Computed values

Al3SbAs2 (P3m1) | PBE+D2 | directionally averaged hole effective mass (harmonic mean) 0.236 m0
Ba2ZrSnO6 (P4/mmm), uniaxially strained by -1.5% along [001] | PBEsol | E(ε) − E(0) 3.028 meV per atom | uniaxial stress (tension positive) -4.358 GPa
Hg5Se2Te3 (I-4m2) | AM05+U | atomic volume 33 A^3/atom
AuO2F6 (P-1), +4.5% biaxial strain in the (001) plane, other dimensions held | r2SCAN+D3(BJ) (remark: doubtful: the average over energy may be far from the value at the Fermi level itself, and can even change the other way) | electronic density of states near the Fermi level (within about 0.2 eV) 0.749 states/eV per atom
Nb2AsP (Imm2), +3% uniaxial strain along [010] | PBEsol | lattice parameter a 3.320 Å | length of lattice vector b 3.505 Å | c-axis lattice parameter 11.33 Å | density ρ 7.350 g/cm3 | ⟨dNN⟩ 2.546 Å | min. Nb–1NN distance 2.510 Å
spinel MgTi2O4, -2.4% isotropic strain within the (001) plane | PBEsol | calculated bandgap energy 0.0 eV
ordered Cd0.5Zn0.5Te (P3m1) | PBEsol | calculated bandgap energy 0.8 eV
delta-TiCu, uniaxially strained by +3.6% along [100] | r2SCAN | frequency of the lowest Γ-point optical mode (negative values denote imaginary frequencies) 203.5 1/cm